DFT results

Within hybrid DFT (HSE06), the complex formed by hafnium-site niobium and hafnium-site magnesium (Nb_Hf–Mg_Hf) in monoclinic HfO2 (charge -2, spin 1/2, about C1 symmetry, nucleus: Hf with 7 O at 2.06 to 2.27 Å, 3.28 Å from the atom with the most spin) is found to have a ∫(ρ↑ − ρ↓) dV over the atom's Voronoi cell of 0.000 electrons.
Within r2SCAN on HSE06 geometries, the complex formed by silicon-site titanium and silicon on the carbon site (Ti_Si–Si_C) in 4H-SiC (P63mc) (4H polytype, charge +3, spin 1/2, on the quasi-cubic site of C and the quasi-cubic site of Si, about Cs symmetry, nucleus: Si with 3 C at 1.87 to 1.91 Å, 2.65 Å from the atom with the most spin, mean of 2 alike) (remark: the ground state is unsure) is found to have a ∫(ρ↑ − ρ↓) dV over the atom's Voronoi cell of 0.104 electrons.
The complex formed by a sulfur substitutional and a gold substitutional (S_Si–Au_Si) in diamond cubic Si (charge 0, spin 1/2, about Cs symmetry, nucleus: Si with 4 Si at 2.36 to 2.37 Å, 5.91 Å from the atom with the most spin, mean of 2 alike) was studied in hybrid DFT (HSE06), where its ∫(ρ↑ − ρ↓) dV over the atom's Voronoi cell equals 0.036 electrons, its spin-up minus spin-down s occupation in the atom's PAW sphere equals 0.004 electrons, its atomic p spin population ρ_p (PAW sphere) equals 0.013 electrons and its d-orbital spin population in the atom's PAW sphere equals 0.001 electrons.
Al on Zr's site next to Hf on Zr's site in monoclinic ZrO2 (P21/c) (charge 0, spin 1/2, about C1 symmetry, nucleus: O with 3 Zr at 2.05 to 2.20 Å, 2.76 Å from the atom with the most spin) was studied in r2SCAN on HSE06 geometries (remark: a lower, rearranged state exists), where its ∫(ρ↑ − ρ↓) dV over the atom's Voronoi cell equals 0.051 electrons.